Task: estimate the r2SCAN+rVV10 result for a single Pt adatom on free-standing pristine monolayer 1H-MoS2 under 6% biaxial tensile strain (remark: not checked against measurements; assumes that the spin changes freely).
Answer: penetration barrier through the sheet from the landing site 1.08 eV

Q: What does r2SCAN+rVV10 give for one Cl atom on free-standing pristine graphene (remark: r2SCAN+rVV10 missed the one such barrier measured; bonds of the sheet break open; the atom probably desorbs more easily than it passes)?
A: The penetration barrier through the sheet from the landing site is 13.69 eV.

Task: estimate the r2SCAN+rVV10 result for one niobium atom on an unsupported 1T-phase HfS2 monolayer with one sulfur vacancy on the upper side (remark: not checked against measurements).
Answer: ΔE‡ for downward passage through the sheet, relative to the landing site on the upper face 2.39 eV and energy barrier for penetration through the sheet from below, measured from the landing site 2.76 eV

Q: What does r2SCAN+rVV10 give for one scandium atom on an unsupported 1T-phase TiS2 monolayer with one sulfur vacancy on the upper side (remark: not checked against measurements; a trap on the path costs more to leave)?
A: The ΔE‡ for downward passage through the sheet, relative to the landing site on the upper face is 1.44 eV and the energy barrier for penetration through the sheet from below, measured from the landing site is 1.85 eV.

Task: estimate the r2SCAN+rVV10 result for one Si atom on free-standing monolayer h-BN with an O-substituted single B vacancy (its 3 rim atoms replaced by O) (remark: r2SCAN+rVV10 missed the one such barrier measured; bonds of the sheet break open; the atom probably desorbs more easily than it passes).
Answer: penetration barrier through the sheet from the landing site 2.11 eV

Q: What does RPBE on rev-vdW-DF2 geometries give for one Re atom on suspended single-layer 1H-NbS2 with two vertically aligned S vacancies, one per face (remark: not checked against measurements)?
A: The penetration barrier through the sheet from the landing site is 2.10 eV.

Q: What does HSE06+rVV10 on r2SCAN+rVV10 geometries give for one Na atom on free-standing pristine monolayer 1H-WSe2, at 6% biaxial tension (remark: not checked against measurements)?
A: The penetration barrier through the sheet from the landing site is 2.60 eV.

Task: estimate the r2SCAN+rVV10 result for one N atom on free-standing graphene with a V_6 pore whose 6 edge carbons are each capped by one H (remark: r2SCAN+rVV10 missed the one such barrier measured; bonds of the sheet break open).
Answer: penetration barrier through the sheet from the landing site 0.89 eV, ΔE from the free atom to the saddle point for through-sheet diffusion -0.48 eV, E_TS for penetration relative to ½ N2 4.29 eV and ΔE_TS (permeation, pristine-sheet adatom reference) -0.03 eV

Q: What does r2SCAN+rVV10 give for single Nb atom on free-standing monolayer 1H-WS2 with a V_WS6 vacancy complex (one W and its six S neighbours missing) (remark: not checked against measurements; the empty opening is metastable; leaving the opening costs more)?
A: The penetration barrier through the sheet from the landing site is 0.32 eV.

Q: What does HSE06+rVV10 on r2SCAN+rVV10 geometries give for single Ga atom on suspended graphene with a hexavacancy (one C6 ring missing) whose 6 rim atoms are each saturated with one F (remark: not checked against measurements; a trap on the path costs more to leave)?
A: The penetration barrier through the sheet from the landing site is 0.56 eV.

Task: estimate the HSE06+rVV10 on r2SCAN+rVV10 geometries result for Cs adatom on free-standing 1H-phase MoS2 monolayer with three missing S columns about a single ring (remark: not checked against measurements).
Answer: penetration barrier through the sheet from the landing site 5.20 eV

Q: What does HSE06-D3(BJ) on r2SCAN+rVV10 geometries give for one H atom on free-standing monolayer h-BN with a six-atom hole (one ring) whose 6 rim atoms each carry one H (remark: r2SCAN+rVV10 missed the one such barrier measured; a lower path may be missing; changing places with one of the sheet's atoms may be far easier; changing places with one of the sheet's atoms is probably far easier; partly strain, at r2SCAN+rVV10's lattice constant)?
A: The penetration barrier through the sheet from the landing site is 0.48 eV, the ΔE from the free atom to the saddle point for through-sheet diffusion is 0.19 eV, the E_TS for penetration relative to ½ H2 is 2.45 eV and the ΔE_TS (permeation, pristine-sheet adatom reference) is 0.22 eV.

Q: What does r2SCAN+rVV10 give for one Zr atom on a free-standing trigonal-prismatic (1H) MoSe2 monolayer missing one Se atom from its upper face (remark: not checked against measurements; from below, a trap on the path costs more to leave; the highest hop lies on one face, not in the crossing; assumes that the spin changes freely)?
A: The ΔE‡ for downward passage through the sheet, relative to the landing site on the upper face is 4.31 eV and the energy barrier for penetration through the sheet from below, measured from the landing site is 0.63 eV.

Q: What does rev-vdW-DF2 on r2SCAN+rVV10 geometries give for one Pb atom on a free-standing 1H-WSe2 sheet with a WSe3 vacancy complex cut from the top side, three Se neighbours of the missing W being absent (remark: not checked against measurements; leaving the opening costs more)?
A: The ΔE‡ for downward passage through the sheet, relative to the landing site on the upper face is 1.16 eV, the energy barrier for penetration through the sheet from below, measured from the landing site is 1.17 eV and the through-plane migration barrier across the sheet from the deepest site is 1.26 eV.

Task: estimate the rev-vdW-DF2 on r2SCAN+rVV10 geometries result for one yttrium atom on free-standing monolayer 1H-MoTe2 with oxygen in place of one tellurium of the upper face (remark: not checked against measurements; a trap on the path costs more to leave; from below, a trap on the path costs more to leave; assumes that the spin changes freely).
Answer: ΔE‡ for downward passage through the sheet, relative to the landing site on the upper face 2.28 eV and energy barrier for penetration through the sheet from below, measured from the landing site 0.55 eV

Task: estimate the HSE06+rVV10 on r2SCAN+rVV10 geometries result for single V atom on freestanding monolayer 1H-MoSe2 with one Mo and its six coordinating Se atoms removed (remark: not checked against measurements; the top is a crossing of two electronic states; the empty opening is metastable; a trap on the path costs more to leave; leaving the opening costs more).
Answer: penetration barrier through the sheet from the landing site 0.08 eV

Q: What does HSE06-D3(BJ) on r2SCAN+rVV10 geometries give for one F atom on suspended 1H-WSe2 monolayer with a closest-spaced top–bottom pair of Se vacancies (remark: r2SCAN+rVV10 missed the one such barrier measured; bonds of the sheet break open; only between two bound sites, not for getting free; leaving the opening costs more; partly strain, at r2SCAN+rVV10's lattice constant)?
A: The penetration barrier through the sheet from the landing site is 2.05 eV.

Q: What does r2SCAN+rVV10 give for one Sr atom on an unsupported 1H-MoS2 monolayer in which a single Mo is replaced with Nb (remark: not checked against measurements)?
A: The penetration barrier through the sheet from the landing site is 9.57 eV.

Task: estimate the RPBE-D3(0) on r2SCAN+rVV10 geometries result for one F atom on freestanding graphene bearing a divacancy whose 4 pore-rim carbon atoms have been exchanged for N (remark: r2SCAN+rVV10 missed the one such barrier measured; the atom probably desorbs more easily than it passes; partly strain, at r2SCAN+rVV10's lattice constant).
Answer: penetration barrier through the sheet from the landing site 2.25 eV

Task: estimate the HSE06-D3(BJ) on r2SCAN+rVV10 geometries result for one O atom on free-standing monolayer 1H-MoS2 with two S vacancies, one in each face and as close as they can be (remark: r2SCAN+rVV10 missed the one such barrier measured; bonds of the sheet break open; only between two bound sites, not for getting free; assumes that the spin changes freely; leaving the opening costs more; partly strain, at r2SCAN+rVV10's lattice constant).
Answer: penetration barrier through the sheet from the landing site 0.98 eV

Q: What does RPBE-D3(0) on r2SCAN+rVV10 geometries give for one C atom on free-standing monolayer h-BN with a four-atom hole (one B and its three neighbours) (remark: r2SCAN+rVV10 missed the one such barrier measured; bonds of the sheet break open; the top is no saddle, but the path's highest minimum; only between two bound sites, not for getting free; leaving the opening costs more; partly strain, at r2SCAN+rVV10's lattice constant)?
A: The penetration barrier through the sheet from the landing site is 0.00 eV.

Q: What does HSE06-D3(BJ) on r2SCAN+rVV10 geometries give for one N atom on suspended 1H-MoS2 monolayer with a closest-spaced top–bottom pair of S vacancies (remark: r2SCAN+rVV10 missed the one such barrier measured; bonds of the sheet break open; only between two bound sites, not for getting free; leaving the opening costs more; partly strain, at r2SCAN+rVV10's lattice constant)?
A: The penetration barrier through the sheet from the landing site is 0.30 eV.

Q: What does RPBE on r2SCAN+rVV10 geometries give for Cs/1H-WSe2 free-standing monolayer with a four-Se vacancy cluster made of two adjacent empty columns (one Cs atom) (remark: not checked against measurements)?
A: The penetration barrier through the sheet from the landing site is 4.22 eV.

Q: What does rev-vdW-DF2 on r2SCAN+rVV10 geometries give for one Re atom on free-standing monolayer 1H-MoTe2 with one Te vacancy in the upper face (remark: not checked against measurements; the top is a crossing of two electronic states; from below, a trap on the path costs more to leave; assumes that the spin changes freely; this method shows no barrier at that structure)?
A: The energy barrier for penetration through the sheet from below, measured from the landing site is -0.29 eV.